Simulation summary

When the reaction [C4H9O3P]H* + HfCl4 → [C4H9O3P]HfCl3* + HCl at a full inhibitor layer of butylphosphonic acid (bound by BuPO3H2 + OH* → PC4H10O3* + H2O; 3.4 per nm²) on amorphous SiO<sub>2</sub> with 4.1 OH/nm² (surface cell area 1.45 nm², p = 10 Pa) is calculated with transition-state theory on r2SCAN+rVV10 (remark: not checked against measurements; a chelated product may be lower; one patch of a glass that a learned potential made; the separated products may be too high; the slab has a lower form; with estimated vibrations), the Arrhenius activation energy of desorption of the gaseous product (250 °C) is 0.43 eV, the log10 of the prefactor of desorption of the gaseous product in s⁻¹ (250 °C) is 15.3 and the log10 of the rate constant of desorption of the gaseous product in s⁻¹ (250 °C) is 11.2.